Simulation summary

HSE06 on r2SCAN geometries gives a Zn atom (bonded to 4 O; 2.95 Å from the defect) at interstitial H (charge -1; as a hydroxyl; nearest metals Zn at 2.4 Å, Zn at 2.5 Å, In at 2.6 Å, Zn at 3.0 Å and Ga at 3.4 Å) in InGaZnO4 with an amorphous structure (remark: such values missed their lab check; a learned potential made the glass; metals trap two of the electrons, and in HSE06 such forms are almost never as stable as charge +1) a ⁶⁷Zn quadrupole coupling constant (C_Q) of 32.4 MHz.